First-principles data

layered alpha-AlLiO₂ by DFT (r2SCAN) -> formation enthalpy -3.0 eV atom⁻¹ [lab value: AlLiO2 (phase not stated): formation enthalpy = -1190 kJ/mol (298 K)]
CdH₆O₁₂Pb₃Zn₂ (space group P2₁/c) by hybrid DFT (HSE06) -> calculated band gap with SOC 1.72 eV